formula, system, theory, remark, gallium-71 quadrupolar coupling C_Q [MHz]
amorphous indium-gallium oxide (1:5 In:Ga), "Ga atom (bonded to 4 O; 3.29 Å from the defect) at an O vacancy holding one H (charge +1; as H on metal; the missing O was bonded to 1 In and 2 Ga; nearest metals Ga at 1.6 Å, Ga at 2.0 Å, In at 2.5 Å, Ga at 3.3 Å and Ga at 3.6 Å)", HSE06 on r2SCAN geometries, such values missed their lab check; a learned potential made the glass, -20.3